DFT results

HfPd6In (space group P4/mmm) / GGA-PBEsol / average DOS within approximately ±0.4 eV of the Fermi level: 0.466 states/eV per atom
BaAuO₂ (112̄0) (space group P6₃/mmc), 6.3 Å film / GGA-PBEsol (remark: doubtful: a missing or small moment may come from starting with too little spin, or none) / calculated E_gap: 0.00 eV
NaRhS2 (space group P-3m1), (11-20) surface, 10.8 Å film / HSE / CBM depth below vacuum: 4.02 eV
CuSiO₃ (space group Pmma) / HLE17 (remark: not the ground state) / highest spin moment of any atom: 0.622 μB
TiCrN₂ (space group P3̄m1), Sn substitutional on Cr (Sn_Cr) (site 1 of 2), 1 in 12 / TM (remark: not the ground state) / average DOS within approximately ±0.4 eV of the Fermi level: 0.350 states/eV per atom / spin polarization near EF: 4.86 % / total spin moment per cell: 28.4 μB / highest spin moment of any atom: 2.759 μB
Ta₄SiSe₈ (001) (space group F4̄3m), 5.2 Å film / r²SCAN / γ_surf: 0.29 J m-2
Hf₂Mn₃Ge (101̄0) (space group P6₃/mmc), 12.8 Å film / HSE (remark: doubtful: it includes the strain energy of another functional's geometry) / γ_surf: 1.91 J m-2
Ba2LaRh (space group P4/nmm) / SOGGA / calculated E_gap: 0.00 eV